## monoclinic Al5InP2Sb4 [Cm]
PBEsol results
formation energy: -0.2 eV per atom

## Ag2CuNTe4 [I-4]
PET-MAD-S 1.6 (machine-learned potential) results
remark: doubtful: it relaxed to a cell whose proportions differ from the given one's by over 8%
formation energy: 0.3 eV per atom

## monoclinic In2Ag2Cu4Au [C2/m]
SOGGA results
formation energy: 0.0 eV per atom

## monoclinic YLaO3 [P2/c]
SevenNet-0 (machine-learned potential) results
formation energy: -3.5 eV per atom

## NiFe [P42/mmc], started as Pmmm
MS-B86bl results
remark: doubtful: it includes the strain energy of another functional's geometry
formation energy: -0.1 eV per atom

## tetragonal NbTaS [P4mm]
LDA results
remark: doubtful: it includes the strain energy of another functional's geometry
formation energy: -0.7 eV per atom

## HgSn2Zn3O6 [P4mm]
HSE06 results
remark: doubtful: it includes the strain energy of another functional's geometry
formation energy: -0.9 eV per atom

## tetragonal IrSr2O4 [I4/mmm]
PBEsol results
formation energy: -2.0 eV per atom

## monoclinic Ni2Zr3Si3Ge [Cm]
r2SCAN results
formation energy: -0.8 eV per atom

## orthorhombic Hf3BN2 [Immm]
SOGGA results
formation energy: -1.6 eV per atom

## tetragonal LaMg2Si2 [P4/mmm]
AM05 results
formation energy: -0.5 eV per atom

## trigonal Pd3Pt2Si4 [P3m1]
mBEEF results
formation energy: -0.4 eV per atom

## trigonal MoTa2Se2Te4 [P3m1]
LDA results
remark: doubtful: it includes the strain energy of another functional's geometry
formation energy: -0.4 eV per atom

## trigonal CoYKCl6 [P312]
LDA results
remark: doubtful: it includes the strain energy of another functional's geometry
formation energy: -1.8 eV per atom

## Pt4AgPdPb2 [I4/mmm]
LDA results
remark: doubtful: it includes the strain energy of another functional's geometry
formation energy: -0.1 eV per atom

## monoclinic InCd2AgS4 [Cm]
r2SCAN results
formation energy: -0.7 eV per atom

## trigonal In2Au3 [P-3m1]
LDA results
formation energy: -0.2 eV per atom

## monoclinic RhAuS2 [P2/c]
r2SCAN results
formation energy: -0.5 eV per atom

## rhombohedral SnIn2Ag2Sb [R3m]
r2SCAN results
formation energy: 0.0 eV per atom

## cubic PbSrGe2O6 [Fm-3m]
LDA results
formation energy: -2.3 eV per atom

## Sr2NiI [P21/m]
vdW-DF2 results
remark: doubtful: it includes the strain energy of another functional's geometry
formation energy: -0.9 eV per atom

## Ga5N2PAs2 [R3m]
PET-MAD-S 1.6 (machine-learned potential) results
formation energy: -0.2 eV per atom

## orthorhombic PtIrMnTi [Pmmm]
HSE06 results
remark: doubtful: it includes the strain energy of another functional's geometry
formation energy: -0.8 eV per atom

## tetragonal Sn4AuPt3Sr2 [P-4m2]
r2SCAN results
formation energy: -0.8 eV per atom